Computed values

compound; space group; case; theory; result
rhombohedral Al5P3AsSb; R3m; -; DFT (PBEsol); lowest optical phonon frequency at Γ (imaginary shown as negative) 44.96 cm-1
hexagonal Ba2Zn2SiPb; P-6m2; +2.25% shear, axes [1-100] and [11-20]; hybrid DFT (HSE06); lowest optical phonon frequency at Γ (imaginary shown as negative) 50.06 cm-1
orthorhombic CaB2Se4; Cccm; keeping the CaB2S4 lattice; DFT (r2SCAN); "lowest optical phonon frequency at Γ (imaginary shown as negative) 64.20 cm-1; orientationally averaged electronic relative permittivity εr,∞ 6.722; orientationally averaged refractive index in the long-wavelength limit 2.593"
monoclinic Mo2SrBaO8; Pm; +1.6% biaxial (100) strain at constant perpendicular cell length; hybrid DFT (HSE06); lowest optical phonon frequency at Γ (imaginary shown as negative) 24.05 cm-1